First-principles data

formula & symmetry & system & method & remark & maximum host-atom displacement Δr$_{max}$ [angstrom] \\
\hline
Ba$_{7}$Bi$_{3}$O$_{2}$ & I4/mmm & neutral N in an interstitial position (N$_{\mathrm{i}}$), 24-atom simulation cell & DFT-r2SCAN & - & 0.652 \\
Sn3Ge5 & P-4m2 & neutral H interstitial, 32-atom cell & DFT-r2SCAN & - & 0.452 \\
InGaAl2P4 & Amm2 & neutral In interstitial, 32-atom cell & DFT-r2SCAN & - & 2.300 \\
CoMgZn$_{11}$ & P$\bar{1}$ & neutral Zn vacancy (V$_{\mathrm{Zn}}$) (next to 1 Co, 1 Mg and 12 Zn), 26-atom simulation cell & DFT-r2SCAN & - & 2.166 \\
TaNb2WSe8 & Pmm2 & neutral O interstitial, 24-atom cell & r2SCAN+D3(BJ) & - & 0.606 \\
NaBiF6 & R-3 & neutral F interstitial, 32-atom cell & DFT-r2SCAN & - & 0.962 \\
CaLa$_{2}$Te$_{3}$ & P$\bar{3}$m1 & neutral interstitial La (La$_{\mathrm{i}}$), 24-atom simulation cell & DFT-r2SCAN & - & 2.566 \\
Cd$_{7}$S$_{7}$TeZn & R3m & neutral interstitial S (S$_{\mathrm{i}}$), 48-atom simulation cell & DFT-r2SCAN & doubtful: the cell, or its vacuum, may be too small for this result & 1.595 \\
Ca3Au8Sn3 & P-1 & neutral O interstitial, 28-atom cell & DFT-r2SCAN & - & 0.599 \\
Hf$_{2}$Se$_{10}$TiV$_{2}$ & P$\bar{3}$m1 & neutral Li in an interstitial position (Li$_{\mathrm{i}}$), 45-atom simulation cell & rVV10 & - & 0.168 \\
Hf$_{3}$MgPd$_{4}$ & P4/mmm & neutral N in an interstitial position (N$_{\mathrm{i}}$), 32-atom simulation cell & DFT-r2SCAN & - & 0.486 \\
SrMg2N2 & P4mm & neutral N interstitial, 30-atom cell & DFT-r2SCAN & - & 0.753 \\